Simulation summary

Formula & Case & Functional & Shortest bond from adsorbate O to surface Ru [Å] & C-H bond length within the adsorbate [Å] & C-C bond length within the adsorbate [Å] & C-O bond length within the adsorbate [Å] \\
\hline
CH3CH2O adsorbed on Ru(0001) precovered with 2.9 PF3 per nm² & 1.02 nm² cell & rev-vdW-DF2 & 2.14 & 1.10 & 1.51 & 1.46 \\